formula; system; method; remark; interatomic distance d_Mg–C from the defect Mg, averaged over 4 adjacent C atoms [Å]; total spin moment m_spin [μ_B]
4H-silicon carbide; As–Mg defect pair (As_Si–Mg_Si), 4H, q = -1, C1 defect symmetry; r²SCAN; the structure may be metastable in r2SCAN; 2.078; 0